Computed values

WCo6Ge (space group Fm-3m)
functional: r²SCAN
formation enthalpy: 0.18 eV atom⁻¹

antiperovskite Ca3SnO (space group Pm-3m)
functional: G0W0@HSE06 with spin-orbit coupling
E$_{inv}$ (G0W0, negative for inverted bands): 0.54 eV
G₀W₀ margin of the topological class: 0.54 eV
lasting inversion energy E$_{inv}$ at the G_0W_0 level: 0.54 eV

monoclinic WTaAlO$_{7}$ (space group P2$_{1}$/c), without spin polarization
functional: r²SCAN+rVV10
V/N: 10.6 Å³/atom

monoclinic WAlSr$_{3}$N$_{5}$ (space group C2/m)
functional: r²SCAN
formation enthalpy: -1.23 eV atom⁻¹